First-principles data

We ran PBE+D3(BJ) on Pb substituting for Ga in InGaSe2 (R3m) (under +2% of biaxial strain in the (0001) plane (on the ordered crystal's own axes), 14.3% Pb) and found that its computed gap between filled and empty levels is 0.000 eV.
We ran DFT (PBE) on N substituting for S (site 3 of 4) in WMoS2Se2 (Pm) (25% N) and found that its computed gap between filled and empty levels is 0.000 eV.
We ran DFT (LDA) on Pb on the In site in zinc-blende AsIn (F-43m, No. 216) (on 1 of 16 sublattice sites) and found that its computed gap between filled and empty levels is 0.000 eV.
We ran DFT (PBE) on a neutral Pb vacancy (8-fold site) in Pd3Pb2S2 (R-3m) (28-atom cell) and found that its computed gap between filled and empty levels is 0.000 eV.
We ran DFT (r2SCAN) on Fe on the Mo site in 2H-MoS2 (P6_3/mmc, No. 194) (on 1 of 8 sublattice sites) and found that its computed gap between filled and empty levels is 0.066 eV.
We ran PBE+D3 on Cu on the Au site (2-fold site) in Au2P3 (C2/m, No. 12) (on 1 of 12 sublattice sites) and found that its computed gap between filled and empty levels is 0.000 eV.
We ran DFT (PBEsol) on Sr3In6PbAs5 (P3) (far pair) and found that its computed gap between filled and empty levels is 0.000 eV.
When a neutral Hf vacancy in HfO6Pb2Ti (P4mm, No. 99) (40 atoms per supercell) is calculated with hybrid DFT (HSE06), the computed gap between filled and empty levels is 1.713 eV.
We ran DFT (PBE) on SrCaPBr (P4/mmm) and found that its computed gap between filled and empty levels is 0.072 eV.
We ran hybrid DFT (HSE06) on a neutral Si vacancy (site 10 of 13) in Ge3Si13 (Pm, No. 6) (32 atoms per supercell) and found that its computed gap between filled and empty levels is 0.000 eV.
We ran PBEsol+D3(BJ) on Pb on the Cu site in stannite Cu2GeSe4Zn (dopant: Pb, 25%) and found that its computed gap between filled and empty levels is 0.000 eV.
We ran DFT (PBEsol) on a neutral Zn vacancy (site 1 of 2) in Hg2Te3Zn (P1, No. 1) (24 atoms per supercell) and found that its computed gap between filled and empty levels is 0.000 eV.